isolated Co adatom at the B-type step (triangular microfacet) on Pt(111) / transition-state theory on PBEsol (remark: the same calculation in r2SCAN+rVV10 missed its lab check on barriers) / periphery-diffusion hopping rate per path along the foot of the step at 25 °C 2.9e+07 s⁻¹ / periphery-diffusion hopping rate per path along the foot of the step at 100 °C 2.6e+08 s⁻¹ / periphery-diffusion hopping rate per path along the foot of the step at 250 °C 3.1e+09 s⁻¹ / periphery-diffusion hopping rate per path along the foot of the step at 400 °C 1.2e+10 s⁻¹